1. hexagonal CdSe, vanadium incorporated on the Cd sublattice: r²SCAN+rVV10 nearest-neighbour V–Se distance, charge state 0 2.53 angstrom, magnitude of the V displacement from its lattice site for defect charge 0 0.13 angstrom